Simulation summary

1. TaVN2 (Cm): MACE-MPA-0 (machine-learned potential) (remark: doubtful: it relaxed to a cell whose proportions differ from the given one's by over 8%) incompressibility 134 GPa
2. ZnMgPI (P3m1), at 2 gigapascals: DFT (PBEsol) (remark: doubtful) static dielectric constant 12